beta-Si$_{3}$N$_{4}$, uniaxial strain ∥ [0001]: -0.8% by DFT-PBE => hole conductivity effective mass (directional harmonic mean) 1.070 m_e, strain energy per atom 1.081 meV/atom, uniaxial stress (+ tensile, − compressive) -3.964 GPa
In$_{2}$AlGaSe$_{2}$Te$_{2}$, free-standing 2D crystal by SCAN => hole conductivity effective mass (directional harmonic mean) 0.254 m_e
Pb$_{2}$BiVO$_{6}$ (space group Amm2) by DFT-PBEsol => hole conductivity effective mass (directional harmonic mean) 0.868 m_e
In$_{3}$GaTe$_{2}$Se$_{2}$, free-standing 2D crystal, uniaxially strained in-plane by -1%, normal to a shortest lattice vector by DFT-PBEsol (remark: doubtful) => hole conductivity effective mass (directional harmonic mean) 0.237 m_e
CdZnIn$_{4}$O$_{8}$ (space group F$\bar{4}$3m), uniaxial strain ∥ [001]: +0.75% by DFT-PBE (remark: doubtful) => hole conductivity effective mass (directional harmonic mean) 2.840 m_e
Pb$_{3}$S$_{2}$Te (space group I4/mmm) by r2SCAN+rVV10 => hole conductivity effective mass (directional harmonic mean) 0.153 m_e
Sc$_{5}$InN$_{6}$ (space group Cmmm), shear strain of +4.5% between the [100] and [001] directions by DFT-PBE (remark: doubtful: the gap is so narrow that the bands may be inverted) => hole conductivity effective mass (directional harmonic mean) 0.354 m_e
Ba$_{2}$SrZr$_{3}$O$_{9}$ (space group P$\bar{3}$m1) by WC => hole conductivity effective mass (directional harmonic mean) 1.216 m_e
TiSiC$_{2}$ (space group P3m1) by PW91 (remark: doubtful) => hole conductivity effective mass (directional harmonic mean) 0.703 m_e
SrPbPBr (space group Pmm2) by LAK => hole conductivity effective mass (directional harmonic mean) 1.113 m_e
CsAg$_{2}$Cl$_{3}$ (space group Cmcm) by rev-vdW-DF2 (remark: doubtful) => hole conductivity effective mass (directional harmonic mean) 1.746 m_e
K2HF (space group P4/mmm) by DFT-PBE => hole conductivity effective mass (directional harmonic mean) 1.224 m_e